CoTeI, two-dimensional crystal
functional: HISS
electron affinity (EA): 3.74 eV

In3AlAs4 (P3m1), (11-20) surface, 8.4 Å film
functional: r²SCAN+rVV10
electron affinity (EA): 3.83 eV

ZnLiFrPo2 (I-4m2), (100) facet, 4.6 Å film
functional: r²SCAN+D3(BJ)-ATM
electron affinity (EA): 2.99 eV

InSbSe3, two-dimensional crystal
functional: DFT-PBEsol
electron affinity (EA): 4.85 eV

K2CuCoH6, (11-20) film, about 11 Å thick (on the ordered crystal's own axes), with Cl for the outermost H
functional: HISS
electron affinity (EA): 4.39 eV

CsS3 (P-1), (010) facet, 9.1 Å film
functional: rSCAN
electron affinity (EA): 2.32 eV

Cs2SrZn2Se4 (C2/m), (110) surface, 12.2 Å film
functional: HSE12s
electron affinity (EA): 2.57 eV

Sn2Pb3SeTe4 (Imm2), (100) facet, 4.5 Å film
functional: DFT-r2SCAN
electron affinity (EA): 3.54 eV

Bi4Sb2SeTe8, two-dimensional crystal
functional: DFT-HSE06
electron affinity (EA): 4.39 eV

In2AsSb (I-42d), (110) facet, 13.4 Å film
functional: DFT-HSE06
electron affinity (EA): 3.95 eV

Sr2Sn (Pnma), (001) surface, 15.0 Å film
functional: DFT-PBEsol
electron affinity (EA): 2.43 eV

Hf3N4 (R-3m), (11-20) facet, 8.5 Å film
functional: optB88-vdW
electron affinity (EA): 2.51 eV

MnBaAs2O8 (C2/m), (110) facet, 8.9 Å film
functional: PBEsol+U
remark: not the ground state
electron affinity (EA): 4.85 eV

YAgSe2 (P-3m1), (11-20) surface, 4.0 Å film
functional: HISS
electron affinity (EA): 3.55 eV

Hg2Cd2STe3 (Cm), (010) facet, 4.5 Å film
functional: DFT-r2SCAN
electron affinity (EA): 3.65 eV

Ga2InSb3 (Cmc21), (110) facet, 4.3 Å film
functional: DFT-HSE06
electron affinity (EA): 3.52 eV

Li2KSb (Pmmn), (100) facet, 14.2 Å film
functional: DFT-PBEsol
electron affinity (EA): 2.77 eV

Tl3Na2Br5 (C2/m), (100) facet, 12.7 Å film
functional: r²SCAN+SOC
electron affinity (EA): 3.08 eV

WHfBaN4 (P21/m), (100) facet, 10.8 Å film
functional: DFT (LDA)
electron affinity (EA): 3.37 eV

Mo2SSeTe2, two-dimensional crystal
functional: DFT-PBEsol
remark: doubtful
electron affinity (EA): 3.85 eV

Pb3Sn2S3Se2 (I4mm), (110) surface, 5.9 Å film
functional: DFT-PBEsol
electron affinity (EA): 3.17 eV

CoPSe (Pca21), (010) surface, 11.1 Å film
functional: DFT-HSE06
electron affinity (EA): 4.17 eV

Pb3MgS3Se (Cm), (010) facet, 6.1 Å film
functional: DFT (LDA)
electron affinity (EA): 4.28 eV

Cu2LiKBr4 (I222), (001) facet, 12.5 Å film
functional: DFT-PBEsol
electron affinity (EA): 3.15 eV

CsHSe (P21/m), (010) facet, 11.1 Å film
functional: N12-SX
electron affinity (EA): 1.26 eV

CdPo (F-43m), (110) facet, 9.5 Å film
functional: TASK
electron affinity (EA): 3.49 eV

ZrPbF6, slab model of the (110) surface, about 9 Å thick, with Br for the outermost F
functional: MGGAC
electron affinity (EA): 3.63 eV

Mo2FeKO8 (P-3m1), (10-10) facet, 14.8 Å film
functional: HSE12
electron affinity (EA): 3.99 eV

Al2GaAs3 (Cmc21), (100) facet, 12.0 Å film
functional: DFT-HSE06
electron affinity (EA): 3.73 eV

wolframite-type MoMgO4, (110) facet, 3.6 Å film
functional: TASK
electron affinity (EA): 2.52 eV

Sn2CaK2S4 (C2/m), (100) facet, 13.0 Å film
functional: r²SCAN+D3(BJ)
electron affinity (EA): 2.84 eV

Co2NbScSb2 (Pmn21), (100) facet, 10.5 Å film
functional: DFT-r2SCAN
electron affinity (EA): 3.95 eV